Calculated properties

According to r2SCAN, Cs2CuF4 (I4/mmm) has a mn* parallel to the (001) plane of 10 m_e.

According to r2SCAN+rVV10, Ba2SrCaSb2O (Immm) has an electron effective mass along a of 0.15 m_e, an electron effective mass along the b axis of 0.16 m_e and a me*[001] of 1.1 m_e.